First-principles data

Li4Co3Mn(PO4)4 [Pm, #6]; r²SCAN+U; magnetization M 0.07 μ_B/atom